First-principles data

O on N's site in a stack of monoclinic HfO2(010) between TiN(001) electrodes with 7.5 more O per nm², in the electrode's outer plane at interface 1, at a site bonded to 5 Ti, 9.4×10¹³ per cm² / GGA-PBEsol (remark: one site in one model) / net Bader charge of the O atom: -1.25 e
O on N's site in a stack of amorphous ZrO2 between TiN(001) electrodes, in the electrode's outer plane at interface 1, at a site bonded to 5 Ti, 8.6×10¹³ per cm² / GGA-PBEsol (remark: one site in one model) / net Bader charge of the O atom: -1.35 e